First-principles data

PBE+D3(BJ) run on 2H-NbSe₂, (0001) biaxial strain, ε = +1% finished: density of states within about 0.2 eV of the Fermi energy = 0.892 states/eV per atom, strain energy = 2.225 meV/atom, average of the two in-plane principal stresses (tension taken as positive) = 1.903 GPa
revPBE run on tetragonal Ti₂CN (space group P4/mmm) finished: density of states within about 0.2 eV of the Fermi energy = 0.326 states/eV per atom, ⟨vF⟩ = 5.857 10⁵ m/s
DFT (r2SCAN) run on tetragonal HfWO₄ (space group P4/mmm) finished: density of states within about 0.2 eV of the Fermi energy = 0.697 states/eV per atom
DFT-PBEsol run on cubic Ni₇Au (space group Fm3̄m) finished: density of states within about 0.2 eV of the Fermi energy = 1.680 states/eV per atom, spin polarization near the Fermi level = -80.37 %, largest on-site spin moment = 0.701 μB